Calculated properties

amorphous InGaZnO4 of low density (5.53 g/cm³), O atom (bonded to 1 In, 1 Ga and 2 Zn; 3.40 Å from the defect) at interstitial H (charge +1; as a hydroxyl; nearest metals In at 2.6 Å, In at 2.7 Å, Zn at 2.8 Å, Zn at 3.0 Å and In at 3.1 Å) by r2SCAN (remark: not checked against measurements; a learned potential made the glass; without the cell's charged background, about 0.2 eV higher per unit of positive charge; with the core hole its sign may differ) => initial-state oxygen 1s core-electron binding energy minus its mean value in the film without defects -0.10 eV, change in the atom's initial-state O 1s binding energy on introducing the defect -0.01 eV